We ran r²SCAN on r²SCAN+rVV10 geometries on a surface N atom (bonded to H and Si, and to C of the adsorbate; donating an H bond to N; 0.6 Å below the adsorbate-free surface's top heavy atom) beside reacted 2,2,6,6-tetramethyl-3,5-heptanedione (enol) (inserted into a surface Si-N bond) on NH2/NH-terminated a-Si3N4 (4.3 NH2 nm⁻², 4.3 NH nm⁻²) (coverage = 0.43/nm2) (remark: one small patch, and a learned potential made the glass; the surface is metastable, as it has a lower form; other products may be lower) and found that its Bader charge of N (ground state) is -1.58 e and its Bader charge of N (with the core hole, counting its charge) is -1.40 e.
When an N atom (in NH; bonded to H, and to C and Si of the surface; accepting an H bond from O, donating an H bond to O) of reacted NH (turned into CH4N (with CH3 from the slab, on Si)) on silylated SiO2 (α-cristobalite, (101) face) with 2.4 –OSi(CH₃)₃ and 2.4 residual OH per nm² (coverage = 0.61/nm2) is calculated with r²SCAN on r²SCAN+rVV10 geometries (remark: one of several forms of this termination; other products may be lower), the Bader charge of N (ground state) is -1.56 e, the Bader charge of N (with the core hole, counting its charge) is -1.34 e and the adsorbate's gain of Bader electrons with the core hole (which overstates the charge transfer) is 0.55.
When Os substituting for Ga (Os(Ga)) in gallium nitride GaN (charge +1, atom: N with 1 Os at 1.96 Å and 3 Ga at 1.98 to 1.99 Å, 2.0 Å from the defect) is calculated with DFT (r2SCAN), the Bader charge of N (ground state) is -1.42 e and the change in the Bader charge of N (from the perfect crystal) is 0.19 e.
We ran r²SCAN on r²SCAN+rVV10 geometries on a surface N atom (bonded to 2 Al, and to C of the adsorbate; 0.1 Å above the adsorbate-free surface's top heavy atom) beside intact adsorbed W(CO)6 on bare AlN(10-10) (coverage 1.08 per nm²) (remark: at best metastable, as a reacted form is lower; a bond of the surface opens) and found that its Bader charge of N (ground state) is -1.92 e and its Bader charge of N (with the core hole, counting its charge) is -1.53 e.
When a surface N atom (bonded to 3 Ti, and to Ga of the adsorbate; level with the adsorbate-free surface's top heavy atom) beside the adsorbed product of the step N-H* + GaMe3 → N-GaMe2* + CH4 on fully NH-covered TiN(111), with NH on the N sites that continue the bulk lattice (coverage = 1.08/nm2) is calculated with r²SCAN on r²SCAN+rVV10 geometries (remark: an idealized termination; the product may have lower forms), the Bader charge of N (ground state) is -1.54 e and the Bader charge of N (with the core hole, counting its charge) is -1.34 e.